Computed values

formula & space group & case & functional & remark & result & lab value \\
\hline
ScTe2 & Immm & - & r2SCAN+U+rVV10 & without scattering by electrons; metallic, and in good metals electrons carry most of the heat; the lattice part leaves out scattering by electrons, so may be too high & electronic thermal conductivity by Wiedemann Franz at 300 K (r2SCAN) 18.00 W/(m K); lattice thermal conductivity along a at 300 K by the Boltzmann equation in r2SCAN+U 3.19 W/(m K); lattice thermal conductivity along b at 300 K by the Boltzmann equation in r2SCAN+U 2.51 W/(m K); lattice thermal conductivity along c at 300 K by the Boltzmann equation in r2SCAN+U 2.54 W/(m K); mean lattice thermal conductivity with one isotope of each element at 300 K by the Boltzmann equation in r2SCAN+U 2.78 W/(m K); lattice thermal conductivity in its best direction at 300 K by the Boltzmann equation in r2SCAN+U 3.19 W/(m K) & - \\
Ca5Ga2Sb6 & Pbam & - & r2SCAN+rVV10 & - & bulk modulus 44 GPa & bulk modulus 40.9 GPa (speed of sound) \\
CaV4O10 & P-1 & - & r2SCAN+U & - & shear modulus 36 GPa; Young's modulus 89 GPa & - \\
NbMoGaC & P6$_3$mc, #186 & spin-orbit: if heavy & r2SCAN meta-GGA & - & resistivity at 300 K of a square wire 8 nm wide in r2SCAN, with any correction for spin-orbit coupling 37.3 μΩ cm & - \\
Ni3Sn-type La$_3$Al & - & - & r2SCAN meta-GGA & - & magnetic moment 0.0 μB per atom & - \\
KMgAsO$_4$ & R$\bar{3}$, #148 & - & DD-r2SCANH with spin-orbit coupling & - & theoretical band gap 8.3 eV & - \\
ZrNbO$_4$ & C2/m, #12 & - & r2SCAN+rVV10 & - & density 5.85 g/cm³; energy above competing phases 67 meV/atom; cohesive energy 7.28 eV/atom & - \\
La$_8$Ge$_5$Te & I$\bar{4}$, #82 & - & r2SCAN meta-GGA & - & redness a* less yellowness b* 2.9 & - \\
BaTh3As4 & R-3m & (0001) surface & r2SCAN+rVV10 & - & work function 2.0 eV & - \\
Tl$_2$TiF$_6$ & P$\bar{3}$m1, #164 & - & r2SCAN meta-GGA & - & volume 16 Å³ per atom & - \\
fct iron platinum (102) & - & - & r2SCAN meta-GGA & - & work function 4.2 eV & - \\
TmYO$_3$ & C2, #5 & - & r2SCAN meta-GGA & - & shear modulus 70 GPa; Young's modulus 184 GPa & - \\